DFT results

formula; space group; case; functional; remark; surface formation energy [J/m2]
ThRuSi3; I4mm; (110) surface; r2SCAN; -; 1.57
Na13Pb2 (102); P-1; -; r2SCAN; perhaps lowered by a distortion; 0.24
Pt3Ta (021); Pmmn; -; r2SCAN; -; 2.21
cubic CoO3Sr (221); -; -; r2SCAN; -; 1.01